Calculated properties

| Crystal | Case | Method | Remark | Net W growth per cycle (100 °C) [atoms/nm²] |
|---|---|---|---|---|
| W(110) surface under thermal ALD of W with WCl₆, NH₃ and H₂ supplied in turn | doses: 10 Pa for 2 s then 100 Pa for 10 s then 100 Pa for 10 s, with 5 s purges | a mean-field microkinetic model on rev-vdW-DF2 (worse than guessing on published processes) | this model missed its lab check; depends on steps whose barriers are unknown; saturation is unsure, as dense layers rebuild the surface; no growth of W, with solid WCl4 favoured; that may be false, as this functional puts deposition too far uphill | 0.00 |